CsAgCdTe2 (space group I-4m2)
functional: DFT-HSE06
onset of the high-absorption region (α ≥ 10/μm): 3.118 eV
reflectance at 589 nm: 22.32 %
refractive index n (λ = 589 nm): 2.783
k (589 nm): 0.135
refractive index n (λ = 193 nm): 1.623
k (193 nm): 2.124

AlInO3 (space group R3c, no. 161), -1% biaxial strain in the (10-10) plane
functional: DFT-PBEsol
static dielectric constant κ: 13.7

SnNiCu2 (space group P4/mmm, no. 123), -3% uniaxial strain along [110]
functional: DFT-HSE06
theoretical E_gap: 0.00 eV

SnCuAu2 (space group P4/mmm, no. 123)
functional: rev-vdW-DF2
average volume per atom: 18.0 Å³/atom